Computed values

Measurements on unstrained B (phase not stated) find a thermal conductivity of 27 W/(m K) (crystalline) and a thermal conductivity of 27 W/(m K) (300 K). Measurements on unstrained B (β-rhombohedral, R-3m) find a thermal conductivity of 27.4 W/(m K) (298 K).
Q: What does DFT-r2SCAN give for alpha-B (-1.5% uniaxial strain along [11-20])?
A: The lowest optical phonon at the zone centre (negative if imaginary) is 488.8 cm⁻¹, the mean lattice thermal conductivity at 300 K is 122.6 W/(m K), the lattice thermal conductivity across the c axis at 300 K is 95.25 W/(m K), the lattice thermal conductivity along the c axis at 300 K is 177.3 W/(m K) and the mean lattice thermal conductivity at 300 K with a single isotope of each element is 142.8 W/(m K).

Task: estimate the DFT-r2SCAN result for CdMnTe2 (Pmm2) (on the lattice of CdZnTe2).
Answer: net moment 1.25 μB per atom

Task: estimate the DFT-PBEsol result for CaMgAu2Sn (I-4m2) (on the lattice of SrMgAu2Sn).
Answer: lowest optical phonon at the zone centre (negative if imaginary) 46.11 cm⁻¹

Task: estimate the rMS-RPBEl result for BaRuFeO6 (P312).
Answer: density of states within about 0.2 eV of the Fermi level 0.477 states/eV per atom, spin polarisation near the Fermi level -83.36 % and largest spin moment on one atom 1.752 μB

Q: What does PET-OMat-S (machine-learned potential) give for Mg2NiPd3Al2 (I4mm)?
A: The bulk modulus is 110 GPa.

Q: What does GW (G0W0@r²SCAN) give for Ti3N4 (I-43d) (on the lattice of Zr3N4)?
A: The calculated smallest direct gap is 1.042 eV.

Task: estimate the rVV10 result for In3GaTe10 (Cm).
Answer: shear modulus (Hill average) 9.98 GPa, Young's modulus (Hill average) 25.91 GPa, highest zone-centre vibration of the computed cell 212.7 cm⁻¹, energy of mixing from In2Te5 and Ga2Te5 in the Cc structure 2.618 meV/atom and Poisson's ratio (Hill average) 0.299

Task: estimate the DFT-PBEsol result for Ta4Rh3 (P6/mmm).
Answer: elastic constant C33 507.4 GPa, elastic constant C44 86.28 GPa, Poisson's ratio (Hill average) 0.280, longitudinal speed of sound in a polycrystal 5.308 km/s, transverse speed of sound in a polycrystal 2.934 km/s and elastic Debye temperature 387.0 K